Compound & Symmetry & Theory & Result \\
\hline
monoclinic BaZrCl6 & C2/c, #15 & r2SCAN+rVV10 & electrons per atom (filled shells, Ba 5p) 6.0; band centre from the valence band top (filled shells, Ba 5p) -10.77 eV; electrons per atom (filled shells, Zr 4d) 2.4; electrons per atom (filled shells, Cl 3p) 5.5; band centre from the valence band top (filled shells, Cl 3p) -1.44 eV \\
hexagonal UPdIn & P-62m, #189 & r2SCAN meta-GGA & electrons per atom (filled shells, U 6d) 2.5; band centre from the Fermi level (filled shells, U 6d) -2.52 eV; electrons per atom (filled shells, U 5f) 3.0; band centre from the Fermi level (filled shells, U 5f) -0.53 eV; electrons per atom (filled shells, Pd 4d) 9.1; band centre from the Fermi level (filled shells, Pd 4d) -3.67 eV \\
monoclinic Na4CdZnSi4O12 & C2, #5 & r2SCAN meta-GGA & electrons per atom (filled shells, Cd 4d) 9.9; band centre from the valence band top (filled shells, Cd 4d) -6.02 eV; electrons per atom (filled shells, Zn 3d) 9.9; band centre from the valence band top (filled shells, Zn 3d) -3.65 eV; electrons per atom (filled shells, Si 3p) 0.9; band centre from the valence band top (filled shells, Si 3p) -4.10 eV \\
tetragonal Hf2TiAuC & P4/mmm, #123 & r2SCAN meta-GGA & electrons per atom (filled shells, C 2p) 3.4; band centre from the Fermi level (filled shells, C 2p) -3.80 eV \\